Calculated properties

- NbFe2Ni in No. 123: r²SCAN reflectance at 450 nm 60 %, reflectance at 550 nm 63 %, reflectance at 633 nm 60 %, reflectance at 650 nm 59 %
- Zn2(TeO3)Br2 in No. 56: r2SCAN+rVV10 shifted to the HSE06 gap direct absorption onset at α = 1 μm⁻¹ 4.60 eV, computed optical absorption onset relative to Eg 0.05 eV, direct absorption onset at α = 10 μm⁻¹ 4.67 eV, direct optical absorption coefficient α at λ = 589 nm 0.00 per μm, ideal solar cell efficiency for a 0.5 μm thick absorber with direct absorption only 0.0 %
- BaCaPdO3 in No. 12: r²SCAN n-type DOS effective mass 2.2 m_0, 300 K effective density of conduction-band states NC 8.2e+19 per cm³, E_CB2 − E_CB1 0.13 eV, mh* 1.7 m_0, density-of-states mass md* for holes 8.1 m_0, 300 K effective density of valence-band states NV 5.8e+20 per cm³
- SrPtP2O7 in Imma: r²SCAN me* 4.60 m_0